Computed values

Within r²SCAN, the (010) surface plane of double perovskite Ca2FeMoO6 (8.3 Å film) (remark: doubtful) is found to have a net spin moment of 0.40 μB per atom. The (11-20) surface plane of Ni2Au3CuSn6 (space group P-31m, #162) (10.7 Å film) was studied in AM05, where its E_vac − EF equals 4.16 eV. The (10-10) surface plane of SrZnO2 (strontium zinc oxide) (space group P3_121, #152) (6.5 Å film) was studied in HSE, where its electron affinity χ equals 1.82 eV. The (010) surface plane of InGaNAs (space group Cm, #8) (5.5 Å film) was studied in rev-vdW-DF2, where its electron affinity χ equals 4.60 eV. Nb2Co3Cu (space group R-3m, #166) was studied in r²SCAN+rVV10 (remark: doubtful: a missing or small moment may come from starting with too little spin, or none), where its density of states within about 0.4 eV of the Fermi energy equals 1.323 states/eV per atom. Within r²SCAN, a neutral missing tin atom in ZnSn2 (space group Fm-3m, #225) (24-atom cell) (remark: doubtful) is found to have a density of states within about 0.4 eV of the Fermi energy of 0.405 states/eV per atom. Within r²SCAN, the (110) surface plane of CdSn4Te5 (space group I4, #79) (13.9 Å film) is found to have an electron affinity χ of 4.25 eV. Within HSE, a neutral missing bromine atom (next to 3 Ge) in a sheet of PbGe2Br6 (27-atom cell) (remark: doubtful) is found to have a cell spin magnetic moment of 1 μB. Within GGA-PBEsol, HfZrTi2Pd2 (space group I4/mmm, #139) is found to have a mean atomic volume of 17.4 Å³/atom. Within HSE, CdIn2SiAs4 (space group I-42m, #121) is found to have a calculated largest energy gap near the Fermi level of 0.901 eV and a calculated electronic gap between occupied and empty levels of 0.901 eV. Substitutional platinum on the magnesium site (site 1 of 2) in clinopyroxene magnesium metagermanate (1 in 8) was studied in SG4, where its calculated electronic gap between occupied and empty levels equals 0.414 eV. The (10-10) surface plane of Y3NiGa3Sn2 (space group P-62m, #189) (12.4 Å film) was studied in r²SCAN, where its density of states within about 0.2 eV of the Fermi energy equals 0.459 states/eV per atom. A neutral tin antisite on the calcium site (site 1 of 3) in Ca5Au2Sn (space group Fmmm, #69) (32-atom cell) was studied in GGA-PBEsol, where its density of states within about 0.4 eV of the Fermi energy equals 0.644 states/eV per atom. Within HSE, the (11-20) surface of Sc2InS (space group R3m) (8.8 Å film) is found to have a density of states within about 0.2 eV of the Fermi energy of 0.510 states/eV per atom. The (110) surface plane of HfRhCuAl (space group F-43m, #216) (6.6 Å film) was studied in optPBE-vdW, where its E_vac − EF equals 4.17 eV. Within GW (G₀W₀@r²SCAN), BaAu2SnSeS3 (space group P1, #1) is found to have a calculated bandgap of 2.07 eV.